Relaxed structures from a DFT study of interstitial O near the interface of amorphous HfO2 on amorphous SiO2

They can include metastable forms and reference structures, such as a clean host or a free molecule. Learned potentials proposed many of the starting structures, and made any amorphous part.

A periodic cell (Hf40O151Si35, charge -1, net moment 1 μB), relaxed in r2SCAN:
226
Lattice="11 0 0 0 11 0 0 0 24.3671" pbc="T T T"
O 7.061 3.71 0.105
Si 8.001 2.371 0.222
Hf 8.055 7.374 0.203
Hf 3.212 10.762 0.294
O 0.74 8.657 0.377
O 1.182 3.282 0.534
O 6.948 1.268 0.902
Hf 4.325 7.617 0.937
O 9.341 2.817 1.072
Hf 10.601 4.66 1.126
Hf 10.736 10.221 1.17
O 1.458 0.296 1.299
O 8.741 5.742 1.329
O 6.244 8.045 1.286
O 9.029 8.723 1.501
Hf 7.274 10.102 1.535
O 9.042 0.267 1.736
O 3.897 0.872 1.891
O 3.33 9.261 1.89
Hf 2.253 2.227 2.106
O 0.583 5.976 2.292
O 4.324 3.309 2.419
O 3.438 6.715 2.495
Hf 5.723 1.906 2.664
O 7.454 2.948 2.917
O 0.303 9.069 2.884
O 5.736 10.749 2.874
Hf 9.351 1.828 3.113
O 0.387 1.952 3.089
Hf 7.893 4.939 3.063
O 2.017 3.963 3.159
O 9.847 4.168 3.218
Hf 1.667 7.619 3.261
O 5.95 5.46 3.443
O 7.617 9.347 3.422
Hf 3.624 10.479 3.52
Hf 3.883 4.964 3.568
Hf 9.45 8.543 3.66
O 2.572 1.119 3.98
O 9.83 10.815 4.029
O 8.266 6.748 4.06
Hf 0.412 5.025 4.288
O 7.98 0.792 4.384
O 10.91 7.128 4.539
O 2.734 8.791 4.505
O 5.454 1.627 4.648
O 2.198 6.055 4.679
Hf 6.54 10.292 4.861
Hf 1.096 1.897 5.136
O 10 2.275 5.215
O 4.564 10.267 5.249
O 3.984 3.914 5.321
O 7.609 4.445 5.268
Hf 6.595 6.371 5.329
O 6.096 8.315 5.347
O 4.551 6.338 5.566
O 1.346 3.837 5.674
O 9.32 8.916 5.672
O 0.432 0.16 5.963
Hf 9.284 0.218 6.04
O 10.184 5.193 6.02
Hf 4.127 8.398 6.137
Hf 4.517 2.213 6.318
Hf 8.944 3.591 6.455
Hf 9.929 7.17 6.468
Hf 2.834 5.191 6.554
O 2.539 1.687 6.68
O 7.338 10.604 6.688
O 7.928 6.641 6.949
O 8.419 1.772 7.118
O 0.608 7.966 7.237
O 2.848 9.804 7.33
O 4.983 0.589 7.516
O 3.228 7.019 7.5
Hf 0.881 9.984 7.479
O 6.02 2.886 7.586
O 5.124 8.754 7.9
O 9.834 10.393 7.872
O 0.091 2.973 7.995
O 3.489 3.737 7.956
O 1.298 5.459 7.983
Hf 6.872 0.943 8.198
O 5.679 5.733 8.34
O 8.809 4.23 8.397
Hf 1.895 2.243 8.537
O 1.009 0.434 8.904
Hf 7.721 5.997 8.879
Hf 1.792 7.292 8.938
Hf 4.083 10.395 8.926
O 9.756 6.563 8.981
Hf 10.81 4.593 9.123
Hf 5.179 3.907 9.2
Hf 4.881 7.408 9.343
O 3.469 1.354 9.508
O 3.195 8.638 9.644
O 0.463 8.881 9.607
O 6.158 10.439 9.571
O 8.478 1.123 9.67
O 6.949 7.596 9.789
Hf 10.114 10.838 9.822
O 3.411 6.105 10.01
O 6.02 2.175 10.096
O 6.949 4.574 10.195
O 1.404 3.519 10.28
O 0.858 6.133 10.474
Hf 8.011 2.888 10.614
O 9.071 9.276 10.665
O 9.855 3.735 10.848
Hf 10.343 7.613 10.796
O 4.031 3.752 10.969
Hf 7.063 9.348 10.972
O 10.755 0.93 11.296
O 5.124 8.364 11.297
O 3.962 10.665 11.293
Hf 4.23 1.741 11.407
Hf 2.537 5.075 11.469
O 8.887 6.601 11.803
Hf 0.272 2.675 11.892
Si 4.189 9.353 12.202
O 7.302 10.874 12.186
O 2.392 1.968 12.342
O 7.896 2.417 12.485
O 0.328 7.805 12.48
O 5.446 1.62 12.939
O 1.009 4.401 12.991
O 3.458 5.911 13.036
O 7.221 8.184 12.965
O 2.891 8.751 12.957
Si 6.998 1.186 13.067
Si 8.349 7.012 13.247
O 5.186 9.734 13.462
Si 1.868 1.5 13.841
O 0.353 2.007 13.808
Si 0.033 7.603 14.042
O 1.99 10.925 13.987
O 7.678 5.816 14.1
O 9.425 7.756 14.21
Si 6.158 8.657 14.159
O 9.653 4.175 14.286
Si 2.262 9.396 14.319
Si 4.303 6.037 14.393
Si 0.244 4.597 14.451
O 5.354 7.298 14.457
O 7.403 0.908 14.608
O 5.047 4.604 14.622
O 0.427 6.184 14.68
O 0.892 8.72 14.82
O 2.829 2.216 14.905
Si 8.384 4.769 15.124
O 7.068 9.364 15.304
O 3.317 9.291 15.538
O 7.219 3.807 15.748
Si 7.692 10.832 15.748
O 3.453 6.28 15.774
O 0.714 3.94 15.854
Si 5.602 3.903 15.979
O 9.261 10.924 16.18
O 4.964 2.441 16.31
Si 3.404 2.009 16.397
O 9.078 5.512 16.379
O 0.327 1.466 16.838
O 3.076 0.518 16.897
Si 3.364 9.944 17.01
O 6.947 0.246 17.115
Si 0.909 2.976 17.132
O 5.072 4.819 17.232
Si 4.186 6.192 17.223
Si 10.024 0.671 17.411
O 2.513 2.938 17.387
O 5.282 7.353 17.491
O 4.822 9.868 17.608
Si 8.915 5.731 17.961
O 2.412 9.089 17.991
O 9.169 1.813 18.218
O 7.589 6.538 18.244
Si 6.189 10.366 18.212
O 3.073 6.464 18.37
O 0.176 3.473 18.497
O 10.177 6.573 18.488
O 10.363 10.558 18.538
Si 6.412 7.503 18.641
O 6.985 9.017 18.625
O 8.723 4.334 18.736
Si 9.692 3.102 19.067
Si 2.595 7.875 19.058
O 5.956 0.263 19.515
O 1.184 7.62 19.727
Si 10.642 7.247 19.875
O 5.876 7.071 20.105
Si 9.895 10.223 20.059
O 3.637 8.361 20.216
O 9.842 8.618 20.212
O 8.433 10.814 20.405
Si 7.011 0.521 20.701
O 9.649 2.868 20.681
O 7.181 2.112 20.82
O 10.403 6.185 21.079
Si 4.71 7.544 21.129
O 10.973 10.918 21.052
Si 8.342 2.862 21.658
O 3.915 6.28 21.745
O 7.819 4.342 22.032
O 6.351 10.96 22.047
O 5.413 8.498 22.248
Si 0.462 0.318 22.536
O 1.039 7.505 22.48
O 1.001 1.864 22.556
Si 10.655 6.596 22.638
O 5.224 4.244 22.697
O 2.615 4.098 22.785
Si 3.884 5.138 22.915
O 1.765 10.276 22.877
Si 6.101 9.74 23.047
O 8.525 2.047 23.063
Si 6.708 4.657 23.189
O 9.434 7.47 23.185
Si 1.62 8.653 23.424
Si 1.956 2.795 23.509
O 6.779 6.197 23.587
O 10.833 5.351 23.657
O 10.424 10.944 23.678
O 3.178 8.574 23.838
O 7.47 9.362 23.84
O 3.065 1.781 24.116
O 3.941 5.915 24.323
O 5.162 10.257 24.272

A periodic cell (Hf40O151Si35, charge -1, net moment 1 μB), relaxed in r2SCAN:
226
Lattice="11 0 0 0 11 0 0 0 24.3671" pbc="T T T"
O 7.102 3.665 0.081
Si 8.094 2.367 0.188
Hf 8.031 7.373 0.153
Hf 3.261 10.772 0.34
O 1.206 3.334 0.547
O 0.859 8.623 0.474
O 7.154 1.214 0.907
Hf 4.339 7.601 0.959
O 9.401 2.808 1.073
Hf 10.618 4.676 1.11
Hf 10.85 10.222 1.22
O 1.488 0.355 1.301
O 6.259 8.051 1.25
O 8.715 5.785 1.376
O 9.062 8.706 1.425
Hf 7.387 10.108 1.533
O 3.382 9.278 1.901
O 9.254 0.194 2.035
O 3.917 0.848 1.968
Hf 2.335 2.299 2.13
O 0.578 5.987 2.254
O 4.407 3.331 2.424
O 3.442 6.694 2.498
Hf 5.765 1.873 2.678
O 5.903 10.784 2.82
O 7.5 2.93 2.948
O 0.244 9.057 2.95
O 0.441 2.026 3.131
O 2.081 4.069 3.072
Hf 7.887 4.934 3.096
Hf 9.372 1.933 3.158
O 9.848 4.175 3.208
Hf 1.651 7.581 3.259
O 7.651 9.238 3.376
O 5.98 5.483 3.488
Hf 9.397 8.296 3.5
Hf 3.908 4.972 3.598
Hf 3.506 10.47 3.591
O 2.979 1.639 4.131
O 1.696 10.962 4.14
O 8.308 6.662 4.165
Hf 0.463 4.933 4.285
O 8.285 0.579 4.385
O 10.918 7.042 4.474
O 2.832 8.635 4.491
O 5.667 1.579 4.655
O 2.188 6.021 4.691
Hf 6.601 10.266 4.798
Hf 1.111 1.722 5.148
O 9.99 2.269 5.229
O 4.588 10.283 5.236
O 7.633 4.429 5.328
O 6.112 8.287 5.34
O 4.026 3.903 5.363
Hf 6.559 6.318 5.423
O 9.384 8.996 5.422
O 1.375 3.751 5.638
O 4.535 6.323 5.562
O 10.22 5.198 6.027
O 0.199 0.144 6.07
Hf 4.129 8.378 6.131
Hf 9.162 0.278 6.185
Hf 4.423 2.068 6.164
Hf 9.894 7.201 6.313
Hf 9.008 3.601 6.502
Hf 2.801 5.141 6.564
O 2.457 1.573 6.732
O 7.239 10.632 6.686
O 7.971 6.696 6.965
O 8.343 1.815 7.189
O 0.51 7.918 7.215
O 2.735 9.736 7.367
O 4.873 0.556 7.529
O 5.863 2.843 7.523
O 3.188 6.997 7.461
Hf 0.756 9.936 7.542
O 5.085 8.737 7.916
O 9.679 10.246 7.936
O 0.02 3.002 7.984
O 3.369 3.707 7.988
O 1.265 5.435 8.001
Hf 6.73 0.982 8.225
O 5.691 5.733 8.234
O 8.768 4.224 8.436
Hf 1.82 2.223 8.545
O 0.834 0.449 8.909
Hf 7.719 6.003 8.884
Hf 1.768 7.266 8.902
Hf 4.009 10.344 8.937
Hf 5.102 3.921 9.131
O 9.725 6.5 9.139
Hf 10.786 4.603 9.176
Hf 4.872 7.372 9.348
O 3.348 1.276 9.525
O 0.465 8.846 9.574
O 6.098 10.441 9.586
O 8.405 1.155 9.682
O 3.185 8.559 9.675
O 6.928 7.587 9.797
Hf 9.988 10.879 9.852
O 5.959 2.183 10.028
O 3.462 6.002 9.952
O 6.864 4.603 10.183
O 1.349 3.498 10.295
O 0.903 6.149 10.505
Hf 7.955 2.941 10.599
O 9.046 9.26 10.691
Hf 10.357 7.63 10.831
O 3.991 3.7 10.945
O 9.815 3.722 10.879
Hf 7.029 9.34 10.977
O 5.116 8.332 11.315
O 3.917 10.618 11.295
O 10.693 0.902 11.35
Hf 4.182 1.707 11.381
Hf 2.535 5.046 11.455
Hf 0.232 2.649 11.917
O 8.933 6.606 11.876
Si 4.178 9.325 12.216
O 7.303 10.886 12.16
O 2.361 1.936 12.338
O 7.825 2.448 12.465
O 0.334 7.88 12.514
O 5.407 1.585 12.91
Si 6.968 1.188 13.043
O 1.01 4.383 12.98
O 3.465 5.891 13.011
O 7.238 8.201 12.98
O 2.907 8.717 13.01
Si 8.374 7.046 13.298
O 5.195 9.74 13.45
Si 1.862 1.481 13.848
O 0.347 1.986 13.832
O 2.001 10.908 14.01
Si 0.043 7.636 14.069
O 7.696 5.857 14.157
Si 6.158 8.663 14.159
O 9.655 4.174 14.27
O 9.438 7.805 14.265
Si 0.246 4.606 14.431
Si 4.308 6.035 14.369
O 5.35 7.302 14.43
Si 2.288 9.385 14.364
O 7.402 0.909 14.579
O 5.064 4.609 14.608
O 0.423 6.191 14.652
O 2.835 2.209 14.895
O 0.927 8.708 14.886
Si 8.402 4.769 15.133
O 7.054 9.372 15.313
O 3.358 9.303 15.574
O 7.232 3.809 15.748
Si 7.67 10.849 15.741
O 0.731 3.955 15.828
O 3.462 6.282 15.753
Si 5.615 3.915 15.97
O 9.23 10.937 16.213
O 4.969 2.458 16.301
Si 3.413 2.02 16.387
O 9.128 5.474 16.392
O 0.322 1.488 16.819
O 3.09 0.534 16.905
Si 3.363 9.96 17.046
O 6.88 0.279 17.076
Si 0.917 2.995 17.105
O 5.092 4.841 17.218
Si 4.209 6.215 17.197
Si 10.028 0.696 17.414
O 2.518 2.953 17.371
O 5.312 7.378 17.444
O 4.787 9.875 17.721
Si 8.938 5.745 17.962
O 2.387 9.106 18.006
O 9.173 1.842 18.216
O 7.615 6.57 18.2
Si 6.191 10.393 18.214
O 3.109 6.492 18.353
O 0.184 3.509 18.462
O 10.2 6.589 18.484
Si 6.437 7.535 18.599
O 7.016 9.049 18.585
O 10.417 10.61 18.554
O 8.73 4.365 18.766
Si 9.713 3.131 19.053
Si 2.615 7.886 19.061
O 6.008 0.301 19.515
O 1.221 7.592 19.747
Si 10.67 7.257 19.869
O 5.899 7.104 20.065
Si 9.949 10.246 20.068
O 3.652 8.371 20.221
O 9.891 8.64 20.198
O 8.485 10.833 20.399
Si 7.07 0.549 20.691
O 9.72 2.895 20.667
O 7.25 2.138 20.808
O 10.42 6.202 21.076
Si 4.747 7.561 21.115
O 0.009 10.918 21.099
Si 8.415 2.884 21.638
O 3.979 6.283 21.742
O 7.861 4.348 22.025
O 6.417 10.998 22.04
O 5.46 8.53 22.216
O 1.044 7.523 22.519
Si 0.48 0.305 22.594
O 1.046 1.842 22.624
Si 10.656 6.62 22.632
O 5.246 4.211 22.687
O 2.643 4.1 22.782
Si 3.922 5.134 22.908
O 1.784 10.266 22.941
O 8.635 2.068 23.035
Si 6.123 9.779 23.027
Si 6.731 4.623 23.171
O 9.43 7.497 23.156
Si 1.994 2.812 23.547
Si 1.673 8.638 23.472
O 10.802 5.366 23.645
O 6.785 6.162 23.568
O 10.429 10.918 23.727
O 3.241 8.558 23.839
O 7.479 9.38 23.834
O 3.114 1.841 24.212
O 5.169 10.344 24.208
O 3.98 5.903 24.319

A periodic cell (Hf40O151Si35, charge +1, net moment 1 μB), relaxed in HSE06:
226
Lattice="11 0 0 0 11 0 0 0 24.3671" pbc="T T T"
O 7.022 3.638 0.096
Si 8.014 2.351 0.197
Hf 8.039 7.324 0.158
Hf 3.295 10.732 0.221
O 1.194 3.268 0.548
O 0.814 8.656 0.471
O 7.069 1.215 0.943
Hf 4.357 7.588 0.852
O 9.322 2.791 1.096
Hf 10.59 4.622 1.117
O 6.262 8.023 1.238
Hf 10.808 10.27 1.225
O 1.579 0.249 1.268
O 9.048 8.693 1.402
O 8.74 5.777 1.482
Hf 7.285 10.066 1.482
O 3.408 9.255 1.842
O 3.976 0.863 1.857
O 9.104 0.12 1.981
Hf 2.243 2.096 2.031
O 0.638 5.887 2.265
O 3.474 6.668 2.41
O 4.22 3.36 2.485
Hf 5.672 1.939 2.684
O 0.244 9.099 2.916
O 5.822 10.77 2.913
O 0.243 1.565 3.008
O 7.414 2.971 2.983
Hf 9.284 1.851 3.111
Hf 7.931 4.921 3.226
Hf 1.7 7.624 3.154
O 9.861 4.091 3.266
O 7.581 9.172 3.317
O 1.677 3.56 3.39
Hf 9.375 8.319 3.431
Hf 3.716 10.446 3.483
Hf 4.006 5.054 3.638
O 6.005 5.47 3.615
O 2.575 1.027 3.918
Hf 0.397 5.075 4.284
O 8.366 6.688 4.29
O 8.202 0.581 4.367
O 10.958 7.145 4.412
O 2.871 8.687 4.394
O 2.234 6.007 4.544
O 5.378 1.687 4.619
Hf 6.641 10.13 4.827
Hf 1.186 2.138 4.909
O 4.657 10.201 5.223
O 10.068 2.2 5.287
O 3.861 3.881 5.301
O 9.344 9.122 5.337
O 0.955 10.007 5.343
O 7.709 4.434 5.42
O 6.148 8.202 5.423
Hf 6.58 6.245 5.613
O 4.527 6.274 5.572
O 0.409 0.143 5.725
O 1.248 3.961 5.789
O 10.184 5.311 5.997
Hf 9.105 0.329 6.149
Hf 4.139 8.367 6.12
Hf 9.841 7.282 6.225
Hf 4.431 2.199 6.314
O 2.389 1.709 6.589
Hf 9.15 3.609 6.599
Hf 2.763 5.166 6.562
O 7.258 10.688 6.684
O 8.036 6.787 7.041
O 8.319 1.861 7.165
O 0.447 7.868 7.229
O 3.113 7.035 7.381
O 2.74 9.765 7.39
O 4.87 0.591 7.537
O 5.883 2.923 7.566
Hf 0.771 9.865 7.567
O 9.758 10.338 7.809
O 3.424 3.7 7.919
O 5.067 8.743 7.904
O 10.959 3.078 7.993
O 1.308 5.417 8.084
O 5.79 5.798 8.148
Hf 6.71 1.06 8.26
Hf 1.797 2.268 8.489
O 8.78 4.276 8.482
O 0.789 0.533 8.764
Hf 7.78 6.062 8.941
Hf 1.781 7.267 8.884
Hf 4.026 10.35 8.953
Hf 5.086 4.042 9.197
Hf 10.8 4.641 9.269
O 9.775 6.504 9.273
Hf 4.928 7.397 9.372
O 3.292 1.281 9.49
O 0.525 8.91 9.498
O 6.107 10.483 9.587
O 8.401 1.247 9.661
O 3.218 8.511 9.669
O 6.961 7.645 9.807
Hf 9.975 10.996 9.79
O 3.64 5.892 9.89
O 5.949 2.253 10.014
O 6.842 4.69 10.213
O 1.35 3.514 10.286
Hf 7.923 3.012 10.634
O 1.01 6.235 10.555
O 9.084 9.342 10.606
O 9.816 3.722 10.915
Hf 10.406 7.733 10.868
O 3.98 3.688 10.967
Hf 7.063 9.388 11.001
O 10.769 0.907 11.273
O 5.146 8.369 11.3
O 3.899 10.608 11.253
Hf 4.143 1.7 11.374
Hf 2.568 5.069 11.482
Hf 0.252 2.649 11.941
O 8.99 6.712 11.889
O 7.364 10.947 12.135
Si 4.194 9.341 12.211
O 2.353 1.93 12.351
O 7.79 2.5 12.478
O 0.344 7.992 12.548
O 5.397 1.569 12.86
Si 6.961 1.215 13.043
O 1.047 4.375 12.98
O 3.501 5.928 12.99
O 7.279 8.256 12.979
O 2.947 8.732 13.027
Si 8.414 7.103 13.322
O 5.237 9.779 13.405
O 0.336 1.969 13.823
Si 1.854 1.468 13.866
O 1.982 10.897 13.988
O 7.735 5.892 14.135
Si 0.068 7.676 14.1
Si 6.177 8.703 14.151
O 9.67 4.199 14.253
O 9.468 7.846 14.302
Si 0.258 4.62 14.433
Si 4.339 6.071 14.359
O 5.375 7.339 14.387
Si 2.318 9.397 14.384
O 7.377 0.932 14.572
O 5.08 4.643 14.587
O 0.446 6.205 14.603
O 2.818 2.193 14.909
O 0.981 8.699 14.933
Si 8.416 4.792 15.123
O 7.057 9.407 15.305
O 3.394 9.365 15.581
O 7.233 3.843 15.718
O 3.491 6.328 15.729
Si 7.652 10.886 15.747
O 0.724 3.962 15.828
Si 5.618 3.944 15.954
O 9.205 10.982 16.218
O 4.958 2.496 16.277
Si 3.41 2.045 16.404
O 9.137 5.484 16.385
O 0.308 1.503 16.835
O 3.111 0.565 16.944
O 6.832 0.301 17.062
Si 0.905 3.008 17.119
Si 3.362 9.991 17.07
O 5.091 4.864 17.196
Si 4.226 6.246 17.18
Si 10.013 0.714 17.427
O 2.506 2.978 17.372
O 5.345 7.387 17.42
O 4.771 9.862 17.763
Si 8.952 5.752 17.957
O 2.366 9.128 18.001
O 9.164 1.85 18.24
O 7.648 6.6 18.199
Si 6.178 10.404 18.21
O 3.121 6.53 18.324
O 0.171 3.515 18.476
O 10.224 6.574 18.484
Si 6.461 7.558 18.576
O 7.029 9.073 18.561
O 10.379 10.605 18.551
O 8.726 4.376 18.76
Si 2.61 7.905 19.046
Si 9.699 3.143 19.066
O 5.999 0.305 19.514
O 1.232 7.591 19.756
Si 10.685 7.243 19.867
O 5.914 7.135 20.043
Si 9.919 10.224 20.057
O 3.649 8.38 20.212
O 9.895 8.62 20.198
O 8.459 10.8 20.422
Si 7.048 0.522 20.698
O 9.676 2.904 20.682
O 7.215 2.106 20.853
O 10.442 6.179 21.073
Si 4.737 7.541 21.072
O 10.968 10.904 21.095
Si 8.379 2.87 21.655
O 3.968 6.246 21.661
O 6.373 10.933 22.029
O 7.826 4.331 22.055
O 5.429 8.454 22.248
Si 0.456 0.317 22.563
O 1.014 1.853 22.576
Si 10.653 6.569 22.63
O 1.03 7.485 22.555
O 5.208 4.195 22.673
O 2.606 4.092 22.761
Si 3.887 5.123 22.839
O 1.751 10.266 22.915
Si 6.142 9.7 23.003
O 8.585 2.059 23.064
Si 6.683 4.596 23.18
O 9.417 7.425 23.159
Si 1.968 2.798 23.5
Si 1.618 8.648 23.463
O 6.753 6.12 23.63
O 10.784 5.326 23.672
O 10.444 10.977 23.746
O 3.199 8.598 23.808
O 7.502 9.316 23.804
O 3.071 1.793 24.145
O 3.928 5.921 24.235
O 5.244 10.239 24.261

A periodic cell (Hf40O151Si35), relaxed in HSE06:
226
Lattice="11 0 0 0 11 0 0 0 24.3671" pbc="T T T"
O 7.061 3.705 0.085
Hf 8.012 7.386 0.143
Si 8.014 2.387 0.195
Hf 3.277 10.801 0.279
O 1.198 3.36 0.532
O 0.84 8.785 0.537
O 7.032 1.278 0.934
Hf 4.308 7.627 0.926
O 9.322 2.818 1.092
Hf 10.579 4.686 1.117
O 6.221 8.049 1.213
O 1.598 0.418 1.322
O 9.022 8.732 1.4
Hf 10.853 10.389 1.35
O 8.692 5.847 1.473
Hf 7.296 10.11 1.488
O 9.047 0.199 1.929
O 4.027 0.918 1.876
O 3.432 9.351 1.877
Hf 2.45 2.333 2.018
O 0.569 5.984 2.252
O 4.364 3.37 2.425
O 3.416 6.756 2.504
Hf 5.736 1.918 2.711
O 5.831 10.773 2.924
O 0.411 2.09 2.982
O 7.449 2.97 3.021
O 0.184 9.097 2.972
Hf 9.238 1.901 3.142
O 2.038 4.003 3.115
O 9.84 4.154 3.216
Hf 7.882 4.971 3.193
Hf 1.62 7.656 3.264
O 7.564 9.164 3.307
O 0.075 0.731 3.353
Hf 9.331 8.27 3.414
Hf 3.703 10.529 3.515
Hf 3.876 5.022 3.613
O 5.967 5.457 3.601
O 2.602 1.184 3.917
Hf 0.433 4.992 4.256
O 8.316 6.659 4.296
O 8.173 0.58 4.369
O 10.894 7.086 4.413
O 2.727 8.844 4.46
O 5.375 1.665 4.643
O 2.157 6.072 4.679
Hf 6.652 10.106 4.847
Hf 1.104 1.781 5.126
O 9.983 2.248 5.192
O 4.662 10.188 5.219
O 3.931 3.906 5.331
O 9.293 9.056 5.33
O 7.658 4.415 5.413
O 6.12 8.179 5.423
O 4.46 6.311 5.543
O 1.31 3.767 5.618
Hf 6.511 6.216 5.601
O 0.29 0.096 5.931
O 10.223 5.242 5.996
Hf 9.19 0.283 6.109
Hf 4.097 8.37 6.116
Hf 9.835 7.239 6.215
Hf 4.456 2.201 6.342
Hf 9.085 3.593 6.545
Hf 2.762 5.145 6.555
O 2.451 1.61 6.674
O 7.278 10.637 6.692
O 8.029 6.732 7.016
O 8.375 1.807 7.158
O 0.456 7.943 7.16
O 2.729 9.696 7.389
O 4.886 0.558 7.54
O 3.182 6.981 7.458
Hf 0.754 9.963 7.483
O 5.918 2.877 7.594
O 3.422 3.669 7.932
O 5.063 8.733 7.879
O 9.714 10.297 7.864
O 0.036 3.034 7.963
O 1.277 5.443 8.008
O 5.799 5.746 8.099
Hf 6.762 0.974 8.226
Hf 1.83 2.219 8.544
O 8.807 4.23 8.461
O 0.824 0.478 8.837
Hf 1.715 7.324 8.813
Hf 7.779 6.014 8.908
Hf 4.032 10.311 8.94
Hf 5.096 3.999 9.227
Hf 10.816 4.599 9.215
O 9.784 6.469 9.235
Hf 4.905 7.344 9.315
O 3.335 1.242 9.512
O 0.457 8.893 9.536
O 6.11 10.428 9.579
O 8.409 1.163 9.665
O 3.199 8.458 9.67
O 6.941 7.588 9.778
Hf 10 10.877 9.815
O 3.757 5.785 9.925
O 5.954 2.204 10.052
O 6.866 4.63 10.183
O 1.372 3.5 10.278
O 1.052 6.217 10.489
Hf 7.952 2.939 10.6
O 9.066 9.255 10.659
O 9.837 3.69 10.882
Hf 10.406 7.66 10.862
O 3.982 3.625 11.005
Hf 7.046 9.323 10.985
O 10.729 0.889 11.291
O 5.135 8.306 11.286
O 3.915 10.561 11.257
Hf 4.197 1.649 11.386
Hf 2.595 5.046 11.461
Hf 0.265 2.62 11.92
O 8.985 6.628 11.885
O 7.349 10.877 12.138
Si 4.194 9.283 12.198
O 2.364 1.877 12.338
O 7.828 2.436 12.452
O 0.363 7.892 12.542
O 5.429 1.527 12.9
Si 6.996 1.164 13.035
O 1.042 4.357 12.973
O 3.504 5.892 13.004
O 7.274 8.191 12.973
O 2.934 8.7 13.017
Si 8.413 7.043 13.309
O 5.232 9.715 13.403
O 0.351 1.964 13.82
Si 1.862 1.442 13.851
O 1.967 10.87 14.002
O 7.732 5.848 14.146
Si 0.072 7.618 14.094
Si 6.187 8.654 14.146
O 9.672 4.163 14.282
O 9.47 7.796 14.282
Si 0.266 4.577 14.431
Si 4.341 6.033 14.37
O 5.383 7.296 14.415
Si 2.308 9.364 14.37
O 7.449 0.889 14.56
O 5.085 4.607 14.604
O 0.447 6.16 14.636
O 2.835 2.164 14.896
O 0.971 8.663 14.917
Si 8.421 4.766 15.143
O 7.075 9.368 15.293
O 3.389 9.326 15.567
O 7.242 3.816 15.748
O 3.495 6.29 15.745
Si 7.682 10.841 15.739
O 0.739 3.928 15.83
Si 5.626 3.913 15.97
O 4.968 2.463 16.288
O 9.225 10.925 16.254
Si 3.418 2.013 16.392
O 9.132 5.483 16.4
O 0.318 1.477 16.835
O 3.111 0.533 16.927
O 6.843 0.27 17.04
Si 3.367 9.959 17.049
Si 0.919 2.979 17.118
O 5.096 4.832 17.214
Si 4.229 6.213 17.195
Si 10.027 0.695 17.443
O 2.52 2.943 17.369
O 5.344 7.356 17.445
O 4.779 9.841 17.738
Si 8.958 5.75 17.972
O 2.373 9.1 17.983
O 9.171 1.844 18.231
O 7.645 6.579 18.235
Si 6.183 10.387 18.194
O 3.12 6.503 18.337
O 0.191 3.489 18.479
O 10.221 6.589 18.498
Si 6.459 7.543 18.6
O 7.028 9.057 18.563
O 10.421 10.63 18.598
O 8.751 4.37 18.768
Si 2.618 7.891 19.043
Si 9.715 3.129 19.068
O 6.003 0.305 19.486
O 1.241 7.594 19.76
Si 10.691 7.264 19.877
O 5.916 7.14 20.072
Si 9.931 10.249 20.097
O 3.659 8.388 20.192
O 9.911 8.644 20.212
O 8.454 10.809 20.41
Si 7.045 0.54 20.674
O 9.688 2.894 20.683
O 7.224 2.125 20.806
O 10.453 6.217 21.093
Si 4.739 7.578 21.091
O 10.942 10.931 21.166
Si 8.374 2.88 21.641
O 3.965 6.303 21.71
O 7.819 4.343 22.017
O 6.366 10.986 22.012
O 5.414 8.527 22.233
Si 0.459 0.366 22.625
O 1.042 1.895 22.589
Si 10.632 6.647 22.645
O 1.002 7.574 22.602
O 5.21 4.237 22.687
O 2.608 4.155 22.755
Si 3.895 5.171 22.879
O 1.768 10.328 22.948
Si 6.111 9.771 23.006
O 8.562 2.074 23.053
O 9.389 7.509 23.137
Si 6.698 4.638 23.16
Si 1.973 2.865 23.51
Si 1.614 8.72 23.518
O 6.772 6.17 23.563
O 10.749 5.4 23.675
O 10.477 0.052 23.831
O 7.468 9.379 23.807
O 3.193 8.629 23.855
O 3.107 1.909 24.184
O 5.208 10.338 24.233
O 3.936 5.944 24.291
